Simulation summary

Calculations on Cu3Ag3Sn4Si6P12 (C2) with HSE06 hybrid DFT yield a computed least direct gap of 0.54 eV and a density of 4.71 g/cm³. With phonons at Γ and the response to a field (r2SCAN+rVV10), we obtain for Zn2GeTe4 (I-4, tetragonal) (temperature: 600, bands: hse06, carriers: electrons, doping: 19) a static permittivity, as AMSET was given it of 12.9 and a polar phonon's effective energy of 22 meV.